First-principles data

With r2SCAN meta-GGA, we obtain for Ir₃Pb (Pm3̄m) an atomic volume of 16.3 A^3/atom.

With PBE+SOC, we obtain for HgAg₃ (Pm3̄m) a N(E) within ~0.2 eV of EF of 0.288 states/eV per atom and an average electron speed at the Fermi level of 11.42 10⁵ m/s.